At the HSE06 on r2SCAN geometries level, a Zn atom (bonded to 5 O; 3.82 Å from the defect) at an O vacancy holding one H (charge -1; as H on metal; the missing O was bonded to 2 In and 1 Ga; nearest metals In at 1.6 Å, In at 2.0 Å, In at 2.9 Å, In at 3.5 Å and Ga at 3.5 Å) in a-InGaZnO4 at a low density of 5.24 g/cm³ (remark: such values missed their lab check; a learned potential made the glass; metals trap two of the electrons, and in HSE06 such forms are almost never as stable as charge +1) shows a ⁶⁷Zn quadrupolar coupling constant C_Q of 8.9 MHz. According to HSE06 on r2SCAN geometries, a Zn atom (bonded to 3 O and 1 H; to 3 O without the defect; 1.95 Å from the defect) at interstitial H (charge -1; as H on metal; nearest metals Zn at 1.6 Å, Zn at 1.8 Å, Zn at 1.9 Å, Zn at 3.3 Å and Zn at 3.4 Å) in a-GaZnO (Ga:Zn = 1:5) (remark: such values missed their lab check; a learned potential made the glass; usually not the lowest form at this charge) has a ⁶⁷Zn quadrupolar coupling constant C_Q of 39.1 MHz. According to DFT-r2SCAN, a Zn atom (bonded to 4 O; 3.19 Å from the defect) at an O vacancy holding one H (charge -1; as H on metal; the missing O was bonded to 4 Zn; nearest metals Zn at 1.1 Å, Zn at 1.6 Å, Zn at 2.2 Å, Zn at 3.2 Å and Zn at 3.3 Å) in amorphous mixed oxide of indium, gallium and zinc in the atomic proportions 1:1:4 (remark: such values missed their lab check; a learned potential made the glass; metals trap two of the electrons, and in HSE06 such forms are almost never as stable as charge +1; includes a lasting rearrangement of the glass) has a ⁶⁷Zn quadrupolar coupling constant C_Q of 21.3 MHz and a quadrupolar asymmetry of 0.72. At the LAK on r2SCAN geometries level, a Zn atom (bonded to 4 O; 3.15 Å from the defect) at interstitial H (charge +1; as a hydroxyl; nearest metals Zn at 2.5 Å, Zn at 2.5 Å, Zn at 2.5 Å, In at 2.6 Å and Zn at 3.1 Å) in amorphous mixed oxide of indium, gallium and zinc in the atomic proportions 1:3:6 (remark: such values missed their lab check; a learned potential made the glass) shows a ⁶⁷Zn quadrupolar coupling constant C_Q of -16.9 MHz. At the HSE06 on r2SCAN geometries level, a Zn atom (bonded to 4 O at 1.92 to 2.13 Å) in a-InZnO (In:Zn = 1:5) (defect-free, melt-quenched sample 1) (remark: such values missed their lab check; a learned potential made the glass) shows a ⁶⁷Zn quadrupolar coupling constant C_Q of 30.7 MHz. According to DFT-r2SCAN, a Zn atom (neighbours O at 1.95, 1.99, 2.03 and 2.46 Å; H at 1.70 Å; nearest metal Zn at 2.92 Å; 1.7 Å from the defect) at an O vacancy holding one H (charge +1; as H on metal; the missing O was bonded to 1 In, 1 Ga and 2 Zn; nearest metals In at 1.9 Å, Zn at 2.0 Å, Zn at 2.1 Å, Ga at 2.2 Å and Ga at 3.6 Å) in amorphous mixed oxide of indium, gallium and zinc in the atomic proportions 2:1:1 (remark: such values missed their lab check; a learned potential made the glass) has a ⁶⁷Zn quadrupolar coupling constant C_Q of -22.9 MHz and a quadrupolar asymmetry of 0.76. At the DFT-r2SCAN level, a Zn atom (bonded to 4 O; to 5 O without the defect; 2.36 Å from the defect) at an O vacancy (charge +2; the missing O was bonded to 1 In and 3 Zn; nearest metals Zn at 2.0 Å, In at 2.3 Å, Zn at 2.4 Å, Zn at 2.5 Å and In at 3.6 Å) in amorphous mixed oxide of indium, gallium and zinc in the atomic proportions 5:1:6 (remark: such values missed their lab check; a learned potential made the glass) shows a ⁶⁷Zn quadrupolar coupling constant C_Q of 26.1 MHz and a quadrupolar asymmetry of 0.87. At the HSE06 on r2SCAN geometries level, a Zn atom (bonded to 4 O; 3.94 Å from the defect) at interstitial H (charge -1; as a hydroxyl; nearest metals Zn at 2.3 Å, In at 2.5 Å, Ga at 2.6 Å, In at 2.8 Å and In at 3.4 Å) in amorphous mixed oxide of indium, gallium and zinc in the atomic proportions 3:2:1 (remark: such values missed their lab check; a learned potential made the glass; it may ionize in a larger cell; metals trap two of the electrons, and in HSE06 such forms are almost never as stable as charge +1; the sign means little, as η is near 1) shows a ⁶⁷Zn quadrupolar coupling constant C_Q of -35.7 MHz. According to LAK on r2SCAN geometries, a Zn atom (bonded to 4 O at 1.93 to 1.98 Å) (the higher in coupling of 2 such) in a-InZnO (In:Zn = 1:1) (defect-free, melt-quenched sample 3) (remark: such values missed their lab check; a learned potential made the glass) has a ⁶⁷Zn quadrupolar coupling constant C_Q of 29.5 MHz. According to DFT-r2SCAN, a Zn atom (bonded to 4 O at 1.92 to 2.07 Å) (the 2nd highest in coupling of 3 such) in amorphous mixed oxide of indium, gallium and zinc in the atomic proportions 2:1:3 (defect-free, melt-quenched sample 2) (remark: such values missed their lab check; a learned potential made the glass) has a ⁶⁷Zn quadrupolar coupling constant C_Q of 19.7 MHz and a quadrupolar asymmetry of 0.48. According to r2SCAN with semicore states, a Zn atom (bonded to 4 O at 1.90 to 2.06 Å) in amorphous mixed oxide of indium, gallium and zinc in the atomic proportions 2:1:2 (defect-free, melt-quenched sample 4) (remark: such values missed their lab check; a learned potential made the glass) has a ⁶⁷Zn quadrupolar coupling constant C_Q of 20.9 MHz. According to LAK on r2SCAN geometries, a Zn atom (bonded to 4 O; 3.77 Å from the defect) at interstitial H (charge -1; as H on metal; nearest metals Zn at 1.6 Å, Zn at 1.9 Å, Ga at 2.2 Å, Ga at 3.0 Å and Ga at 3.1 Å) in a-GaZnO (Ga:Zn = 1:1) (remark: such values missed their lab check; a learned potential made the glass; usually not the lowest form at this charge) has a ⁶⁷Zn quadrupolar coupling constant C_Q of -23.9 MHz. According to r2SCAN with semicore states, a Zn atom (bonded to 5 O at 2.00 to 2.15 Å) in a-InZnO (In:Zn = 1:3) (defect-free, melt-quenched sample 4) (remark: such values missed their lab check; a learned potential made the glass) has a ⁶⁷Zn quadrupolar coupling constant C_Q of 14.1 MHz. According to DFT-r2SCAN, a Zn atom (bonded to 4 O; to 5 O without the defect; 1.99 Å from the defect) at an O vacancy (charge 0; the missing O was bonded to 1 In and 3 Zn; nearest metals In at 1.7 Å, Zn at 2.0 Å, Zn at 2.3 Å, Zn at 2.5 Å and Zn at 3.4 Å) in amorphous mixed oxide of indium, gallium and zinc in the atomic proportions 3:1:2 (remark: such values missed their lab check; a learned potential made the glass; it may ionize in a larger cell) has a ⁶⁷Zn quadrupolar coupling constant C_Q of 12.8 MHz and a quadrupolar asymmetry of 0.89. At the DFT-r2SCAN level, a Zn atom (bonded to 4 O; 3.59 Å from the defect) at interstitial H (charge -1; as a hydroxyl; nearest metals In at 2.3 Å, Zn at 2.5 Å, In at 2.6 Å, Zn at 2.8 Å and In at 2.9 Å) in amorphous mixed oxide of indium, gallium and zinc in the atomic proportions 4:2:3 (remark: such values missed their lab check; a learned potential made the glass; metals trap two of the electrons, and in HSE06 such forms are almost never as stable as charge +1; includes a lasting rearrangement of the glass) shows a ⁶⁷Zn quadrupolar coupling constant C_Q of 17.5 MHz and a quadrupolar asymmetry of 0.34. At the DFT-r2SCAN level, a Zn atom (bonded to 4 O; to 5 O without the defect; 2.24 Å from the defect) at an O vacancy (charge 0; the missing O was bonded to 2 In and 1 Zn; nearest metals In at 1.4 Å, In at 2.1 Å, Zn at 2.2 Å, In at 3.2 Å and Zn at 3.3 Å) in amorphous mixed oxide of indium, gallium and zinc in the atomic proportions 5:1:3 (remark: such values missed their lab check; a learned potential made the glass) shows a ⁶⁷Zn quadrupolar coupling constant C_Q of -25.6 MHz and a quadrupolar asymmetry of 0.51. According to r2SCAN with semicore states, a Zn atom (bonded to 4 O at 1.94 to 2.04 Å) in a-GaZnO (Ga:Zn = 5:1) (defect-free, melt-quenched sample 2) (remark: such values missed their lab check; a learned potential made the glass) has a ⁶⁷Zn quadrupolar coupling constant C_Q of -17.6 MHz. At the LAK on r2SCAN geometries level, a Zn atom (with a share of the trapped electrons; neighbours O at 1.94, 1.99 and 1.99 Å; nearest metal In at 2.53 Å; 4.38 Å from the defect) at interstitial H (charge -1; as a hydroxyl; nearest metals Zn at 2.6 Å, Zn at 2.6 Å, Ga at 2.6 Å, Ga at 2.6 Å and In at 2.9 Å) in amorphous In-Ga-Zn oxide (In:Ga:Zn = 1:1:2) (remark: such values missed their lab check; a learned potential made the glass; metals trap two of the electrons, and in HSE06 such forms are almost never as stable as charge +1; includes a lasting rearrangement of the glass) shows a ⁶⁷Zn quadrupolar coupling constant C_Q of 25.6 MHz and a quadrupolar asymmetry of 0.49. At the DFT-r2SCAN level, a Zn atom (bonded to 5 O at 2.01 to 2.30 Å) in amorphous In-Ga-Zn oxide (In:Ga:Zn = 1:2:1) (defect-free, quenched sample 1) (remark: such values missed their lab check; a learned potential made the glass; the sign means little, as η is near 1) shows a ⁶⁷Zn quadrupolar coupling constant C_Q of -19.2 MHz and a quadrupolar asymmetry of 0.98. According to DFT-r2SCAN, a Zn atom (bonded to 4 O; 2.50 Å from the defect) at interstitial H (charge -1; as a hydroxyl; nearest metals Zn at 2.5 Å, In at 2.7 Å, Zn at 2.7 Å, In at 3.0 Å and Ga at 3.1 Å) in amorphous mixed oxide of indium, gallium and zinc in the atomic proportions 2:2:1 (remark: such values missed their lab check; a learned potential made the glass; metals trap two of the electrons, and in HSE06 such forms are almost never as stable as charge +1) has a ⁶⁷Zn quadrupolar coupling constant C_Q of -13.1 MHz and a quadrupolar asymmetry of 0.75. At the DFT-r2SCAN level, a Zn atom (bonded to 4 O; 2.85 Å from the defect) at an O vacancy holding one H (charge +1; as H on metal; the missing O was bonded to 2 Ga and 1 Zn; nearest metals Ga at 2.0 Å, Ga at 2.0 Å, Zn at 2.9 Å, Ga at 3.2 Å and Ga at 3.3 Å) in amorphous mixed oxide of indium, gallium and zinc in the atomic proportions 1:3:2 (remark: such values missed their lab check; a learned potential made the glass) shows a ⁶⁷Zn quadrupolar coupling constant C_Q of 36.7 MHz and a quadrupolar asymmetry of 0.46. At the LAK on r2SCAN geometries level, a Zn atom (bonded to 4 O; to 5 O without the defect; 3.95 Å from the defect) at an O vacancy (charge +2; the missing O was bonded to 2 In and 1 Ga; nearest metals In at 2.0 Å, In at 2.2 Å, Ga at 2.3 Å, In at 3.6 Å and Zn at 3.8 Å) in amorphous mixed oxide of indium, gallium and zinc in the atomic proportions 10:1:1 (remark: such values missed their lab check; a learned potential made the glass; includes a lasting rearrangement of the glass) shows a ⁶⁷Zn quadrupolar coupling constant C_Q of 30.8 MHz. At the DFT-r2SCAN level, a Zn atom (bonded to 4 O; 3.37 Å from the defect) at an O vacancy (charge +2; the missing O was bonded to 3 Ga; nearest metals Ga at 2.2 Å, Ga at 2.2 Å, Ga at 2.8 Å, Ga at 3.3 Å and Zn at 3.4 Å) in a-GaZnO (Ga:Zn = 2:1) (remark: such values missed their lab check; a learned potential made the glass; includes a lasting rearrangement of the glass) shows a ⁶⁷Zn quadrupolar coupling constant C_Q of -14.5 MHz and a quadrupolar asymmetry of 0.45. According to r2SCAN with semicore states, a Zn atom (bonded to 4 O at 1.91 to 2.14 Å) in amorphous In-Zn oxide (In:Zn = 1:2) (defect-free, quenched sample 2) (remark: such values missed their lab check; a learned potential made the glass) has a ⁶⁷Zn quadrupolar coupling constant C_Q of 26.8 MHz.